Within LAK on r²SCAN geometries, an O atom (bonded to 1 In and 2 Zn; 3.30 Å from the defect) at an O vacancy holding two H (charge +2; as one H on metal and a hydroxyl; the missing O was bonded to 4 In; nearest metals In at 2.3 Å, In at 2.3 Å, In at 2.3 Å, In at 2.6 Å and Ga at 3.6 Å) in a-InGaZnO4 at a low density of 5.53 g/cm³ (remark: such values missed their lab check; a learned potential made the glass) is found to have a quadrupole coupling C_Q of ¹⁷O of 3.95 MHz.
Within DFT (r2SCAN), an O atom (bonded to 1 In and 2 Zn at 1.92 to 2.04 Å) in amorphous indium gallium zinc oxide with an atomic ratio of In:Ga:Zn = 1:3:6 (quenched, defect-free, sample ID 4) (remark: such values missed their lab check; a learned potential made the glass) is found to have a quadrupole coupling C_Q of ¹⁷O of 3.70 MHz and a field-gradient asymmetry η of 0.26.
Within DFT (r2SCAN), an O atom (bonded to 3 In and 1 Zn; 2.50 Å from the defect) at interstitial H (charge +1; as a hydroxyl; nearest metals Zn at 2.5 Å, In at 2.5 Å, Zn at 2.7 Å, In at 2.8 Å and Ga at 3.5 Å) in amorphous indium gallium zinc oxide with an atomic ratio of In:Ga:Zn = 3:1:2 (remark: such values missed their lab check; a learned potential made the glass; includes a lasting rearrangement of the glass) is found to have a quadrupole coupling C_Q of ¹⁷O of 1.96 MHz and a field-gradient asymmetry η of 0.75.
Within DFT (r2SCAN), an O atom (bonded to 2 Ga and 1 Zn; 3.99 Å from the defect) at interstitial H (charge +1; as a hydroxyl; nearest metals Ga at 2.5 Å, Zn at 2.6 Å, Ga at 2.8 Å, Ga at 3.4 Å and Zn at 3.5 Å) in amorphous Ga-Zn oxide (Ga:Zn = 5:1) (remark: such values missed their lab check; a learned potential made the glass; includes a lasting rearrangement of the glass) is found to have a quadrupole coupling C_Q of ¹⁷O of 5.45 MHz and a field-gradient asymmetry η of 0.59.
An O atom (bonded to 2 In and 2 Zn at 1.95 to 2.14 Å) in amorphous In-Ga-Zn oxide (In:Ga:Zn = 1:1:2) (defect-free, quenched sample 5) was studied in LAK on r²SCAN geometries (remark: such values missed their lab check; a learned potential made the glass), where its quadrupole coupling C_Q of ¹⁷O equals -3.25 MHz.
An O atom (bonded to 2 Ga and 1 Zn at 1.81 to 2.03 Å) in a-Ga-Zn-O (cation ratio Ga:Zn = 2:1) (quenched, defect-free, sample ID 1) was studied in LAK on r²SCAN geometries (remark: such values missed their lab check; a learned potential made the glass), where its quadrupole coupling C_Q of ¹⁷O equals 3.93 MHz.
Within DFT (r2SCAN), an O atom (bonded to 3 Ga at 1.86 to 1.89 Å) in amorphous indium gallium zinc oxide with an atomic ratio of In:Ga:Zn = 1:2:1 (quenched, defect-free, sample ID 4) (remark: such values missed their lab check; a learned potential made the glass) is found to have a quadrupole coupling C_Q of ¹⁷O of 6.04 MHz and a field-gradient asymmetry η of 0.54.
Within r²SCAN with semicore states, an O atom (bonded to 3 Ga at 1.83 to 1.93 Å) (the higher in coupling of 2 such) in amorphous Ga2O3 (quenched, defect-free, sample ID 2) (remark: such values missed their lab check; a learned potential made the glass) is found to have a quadrupole coupling C_Q of ¹⁷O of 6.50 MHz.
Within LAK on r²SCAN geometries, an O atom (bonded to 1 In, 1 Ga and 1 Zn; 3.12 Å from the defect) at an O vacancy holding one H (charge +1; as H on metal; the missing O was bonded to 3 In and 1 Zn; nearest metals In at 2.1 Å, In at 2.3 Å, Zn at 2.3 Å, In at 2.4 Å and Zn at 3.2 Å) in amorphous indium gallium zinc oxide with an atomic ratio of In:Ga:Zn = 4:2:3 (remark: such values missed their lab check; a learned potential made the glass) is found to have a quadrupole coupling C_Q of ¹⁷O of 4.98 MHz.
An O atom (bonded to 2 In, 1 Ga and 1 Zn at 1.92 to 2.56 Å) in amorphous indium gallium zinc oxide with an atomic ratio of In:Ga:Zn = 2:1:1 (quenched, defect-free, sample ID 1) was studied in r²SCAN with semicore states (remark: such values missed their lab check; a learned potential made the glass), where its quadrupole coupling C_Q of ¹⁷O equals 3.68 MHz.
An O atom (bonded to 3 In and 1 Ga; 2.62 Å from the defect) at an O vacancy (charge 0; the missing O was bonded to 1 In and 2 Ga; nearest metals Ga at 2.0 Å, In at 2.0 Å, Ga at 2.7 Å, Ga at 3.2 Å and In at 3.5 Å) in a-In-Ga-O (cation ratio In:Ga = 3:1) was studied in DFT (r2SCAN) (remark: such values missed their lab check; a learned potential made the glass), where its quadrupole coupling C_Q of ¹⁷O equals 3.16 MHz and its field-gradient asymmetry η equals 0.70.
An O atom (bonded to 1 Ga and 2 Zn; 3.19 Å from the defect) at an O vacancy holding one H (charge +1; as H on metal; the missing O was bonded to 1 In, 1 Ga and 2 Zn; nearest metals Ga at 1.8 Å, Zn at 1.9 Å, In at 2.4 Å, Zn at 2.6 Å and Ga at 3.6 Å) in amorphous indium gallium zinc oxide with an atomic ratio of In:Ga:Zn = 1:3:2 was studied in DFT (r2SCAN) (remark: such values missed their lab check; a learned potential made the glass), where its quadrupole coupling C_Q of ¹⁷O equals 4.37 MHz and its field-gradient asymmetry η equals 0.40.
An O atom (bonded to 3 In and 1 Zn; 3.31 Å from the defect) at an O vacancy (charge 0; the missing O was bonded to 1 In and 3 Zn; nearest metals Zn at 1.4 Å, Zn at 1.8 Å, Zn at 1.9 Å, In at 2.3 Å and Zn at 3.0 Å) in a-In-Zn-O (cation ratio In:Zn = 1:1) was studied in LAK on r²SCAN geometries (remark: such values missed their lab check; a learned potential made the glass), where its quadrupole coupling C_Q of ¹⁷O equals 1.85 MHz.
An O atom (bonded to 3 In and 1 Ga; 2.83 Å from the defect) at an O vacancy (charge +2; the missing O was bonded to 3 In and 1 Zn; nearest metals In at 2.4 Å, In at 2.4 Å, In at 2.5 Å, Zn at 2.5 Å and Zn at 3.2 Å) in amorphous indium gallium zinc oxide with an atomic ratio of In:Ga:Zn = 4:1:1 was studied in HSE06 on r²SCAN geometries (remark: such values missed their lab check; a learned potential made the glass), where its quadrupole coupling C_Q of ¹⁷O equals -2.80 MHz.
An O atom (bonded to 3 In and 1 Zn; 1.88 Å from the defect) at an O vacancy (charge +2; the missing O was bonded to 2 In, 1 Ga and 1 Zn; nearest metals Zn at 1.9 Å, In at 2.3 Å, In at 2.5 Å, Ga at 2.5 Å and Ga at 3.6 Å) in amorphous In-Ga-Zn oxide (In:Ga:Zn = 10:1:1) was studied in LAK on r²SCAN geometries (remark: such values missed their lab check; a learned potential made the glass), where its quadrupole coupling C_Q of ¹⁷O equals -3.00 MHz.
An O atom (of a hydroxyl; neighbours Zn at 1.95 Å (which has 4 O), In at 2.21 Å (6 O), In at 2.21 Å (5 O); H at 1.060 Å; 1.06 Å from the defect) at interstitial H (charge -1; as a hydroxyl; nearest metals Zn at 2.2 Å, In at 2.4 Å, Zn at 2.5 Å, In at 2.6 Å and Zn at 2.6 Å) in a-In-Zn-O (cation ratio In:Zn = 1:3) was studied in LAK on r²SCAN geometries (remark: such values missed their lab check; a learned potential made the glass; it may ionize in a larger cell; metals trap two of the electrons, and in HSE06 such forms are almost never as stable as charge +1; includes a lasting rearrangement of the glass; the sign means little, as η is near 1), where its quadrupole coupling C_Q of ¹⁷O equals -2.06 MHz and its field-gradient asymmetry η equals 0.90.